First-principles data

SrCl (space group Fm-3m) | PBE | calculated Eg: 0.00 eV
PdCrF6 (space group R-3) | r²SCAN+U | calculated Eg: 0.77 eV
Li3Ti4F18 (space group R-3) | r2SCAN | calculated Eg: 0.35 eV
LiAgO2 (space group I4122) | HSE06 | calculated Eg: 2.12 eV